ErAl2Ge2 (P-3m1) / r²SCAN / energy of the cheapest swap of two unlike atoms: 1.51 eV
ordered CuIn<sub>0.5</sub>Ga<sub>0.5</sub>Te<sub>2</sub> (I-4) / r²SCAN / density: 5.93 g/cm³ / energy above competing phases: 4 meV/atom / cohesive energy: 3.11 eV/atom
Pt13B2 (P-1) / LDA / bulk modulus: 248 GPa
Ca<sub>7</sub>CdZn<sub>8</sub>O<sub>16</sub>(100) (Cm) / r²SCAN / surface energy: 1.08 J/m²